DFT results

Crystal	Symmetry	Functional	Result
La2TeI2	R-3m	PBEsol	electrical resistivity of a square nanowire 8 nm wide at 300 K 64.9 uOhm cm
Al2Ge2Y	No. 164	PBEsol	electrical resistivity of a square nanowire 8 nm wide at 300 K 21.2 uOhm cm
Al3BeHfSc	No. 166	PBEsol	electrical resistivity of a square nanowire 8 nm wide at 300 K 59.0 uOhm cm
CaH3Rh	No. 221	PBEsol	electrical resistivity of a square nanowire 8 nm wide at 300 K 4.8 uOhm cm
ScNi2Si2	I4/mmm	PBEsol	electrical resistivity of a square nanowire 8 nm wide at 300 K 17.3 uOhm cm
CsSn2	No. 164	PBEsol	electrical resistivity of a square nanowire 8 nm wide at 300 K 106.2 uOhm cm
Al2Ba3Si2	No. 71	PBEsol	electrical resistivity of a square nanowire 8 nm wide at 300 K 56.2 uOhm cm
PdBi	P63/mmc	PBEsol	electrical resistivity of a square nanowire 8 nm wide at 300 K 22.7 uOhm cm
Li2MgCd	Fm-3m	PBEsol	electrical resistivity of a square nanowire 8 nm wide at 300 K 17.3 uOhm cm
SrPd3In2	P6mm	PBEsol	electrical resistivity of a square nanowire 8 nm wide at 300 K 9.6 uOhm cm
Pt3HgTl2	P6/mmm	PBEsol	electrical resistivity of a square nanowire 8 nm wide at 300 K 17.1 uOhm cm
ordered Mg0.5Hg0.25Cd0.25	No. 25	PBEsol	electrical resistivity of a square nanowire 8 nm wide at 300 K 16.5 uOhm cm
LiMoN2	R3m	PBEsol	electrical resistivity of a square nanowire 8 nm wide at 300 K 99.5 uOhm cm
B4Ti3Zn	No. 47	PBEsol	electrical resistivity of a square nanowire 8 nm wide at 300 K 30.4 uOhm cm
C3Nb4	No. 221	PBEsol	electrical resistivity of a square nanowire 8 nm wide at 300 K 83.0 uOhm cm
CuLaMgNi3	No. 160	PBEsol	electrical resistivity of a square nanowire 8 nm wide at 300 K 45.4 uOhm cm
LuAu	Cmcm	PBEsol	electrical resistivity of a square nanowire 8 nm wide at 300 K 29.4 uOhm cm
LuAuGe	P63mc	PBEsol	electrical resistivity of a square nanowire 8 nm wide at 300 K 139.2 uOhm cm
B2OTi2	No. 166	PBEsol	electrical resistivity of a square nanowire 8 nm wide at 300 K 25.6 uOhm cm
AlHf2Tc	No. 225	PBEsol	electrical resistivity of a square nanowire 8 nm wide at 300 K 65.7 uOhm cm
Ga2Th	No. 191	PBEsol	electrical resistivity of a square nanowire 8 nm wide at 300 K 51.4 uOhm cm
Al3CuNi	No. 156	PBEsol	electrical resistivity of a square nanowire 8 nm wide at 300 K 20.2 uOhm cm
CaPtSi	I41md	PBEsol	electrical resistivity of a square nanowire 8 nm wide at 300 K 86.6 uOhm cm
NiSi3Sr	No. 107	PBEsol	electrical resistivity of a square nanowire 8 nm wide at 300 K 26.9 uOhm cm
CFLa2	No. 164	PBEsol	electrical resistivity of a square nanowire 8 nm wide at 300 K 128.9 uOhm cm
NaTl-type LiZn	No. 227	PBEsol	electrical resistivity of a square nanowire 8 nm wide at 300 K 17.2 uOhm cm
AlCLu	No. 63	PBEsol	electrical resistivity of a square nanowire 8 nm wide at 300 K 36.0 uOhm cm
BeIrRhSi	No. 216	PBEsol	electrical resistivity of a square nanowire 8 nm wide at 300 K 46.8 uOhm cm
Ca2MgCd	P4/mmm	PBEsol	electrical resistivity of a square nanowire 8 nm wide at 300 K 22.0 uOhm cm; density × phonon-limited electrical resistivity at 300 K 38.7 μΩ cm g/cm³
Ti2GeC MAX phase	P63/mmc	PBEsol	electrical resistivity of a square nanowire 8 nm wide at 300 K 26.5 uOhm cm
AcNiSi3	No. 107	PBEsol	electrical resistivity of a square nanowire 8 nm wide at 300 K 21.6 uOhm cm